Calculations on Th2OsSi2 (C2/m) with r²SCAN+rVV10 yield a bulk modulus of 118 GPa.